| Formula | Space group | Case | Method | Remark | Surface energy [J/m^2] |
|---|---|---|---|---|---|
| YPd7Si2 | No. 139 | (100) surface plane, 6.0 Å film | r2SCAN | - | 1.57 |
| InGa2Al2Sb5 | No. 8 | (010) surface plane, 8.8 Å film | HISS | doubtful: it includes the strain energy of another functional's geometry | 0.60 |
| Ta5Au | No. 65 | (100) surface plane, 3.4 Å film | MS-B86bl | doubtful: it includes the strain energy of another functional's geometry | 2.60 |
| Ni2Au3CuSn6 | No. 162 | (11-20) surface plane, 10.7 Å film | SevenNet-0 (machine-learned potential) | - | 0.49 |
| Zr2Mo2C3 | No. 160 | (11-20) surface plane, 6.3 Å film | PBEsol | - | 2.77 |
| IrCoCuAl | No. 216 | (110) surface plane, 4.1 Å film | SevenNet-0 (machine-learned potential) | - | 1.76 |
| Pt2SnBi | No. 187 | (11-20) surface plane, 8.5 Å film | SevenNet-l3i5 (machine-learned potential) | - | 0.51 |
| CsRbAuP | No. 40 | (110) surface plane, 12.2 Å film | PBEsol | - | 0.47 |
| Ni3AgSn3 | No. 8 | (010) surface plane, 6.1 Å film | HSE06 | doubtful: it includes the strain energy of another functional's geometry | 1.00 |
| Cd2Hg2ZnSe5 | No. 119 | (100) surface plane, 6.4 Å film | HSE06 | - | 0.28 |
| Mg5PdAg4 | P4/mmm | (110) surface, 9.2 Å film | PBEsol | - | 1.05 |
| Cs2GeF2Cl4 | No. 139 | (100) surface plane, 7.0 Å film | r2SCAN | - | 0.11 |